Simulation summary

We ran r²SCAN on InAlP2(001) covered by Ni2Si and found that its interfacial energy per unit area (γ_int) is 1.33 J m⁻².
When the CaMg2Sb2(10-11) (P-3m1)/WSe2(0001) (P63/mmc) interface is calculated with r2SCAN+rVV10 with HSE06 band edges, the ΔE_v (CaMg2Sb2 relative to WSe2) is 1.16 eV and the ΔE_c (CaMg2Sb2 relative to WSe2) is 0.919 eV.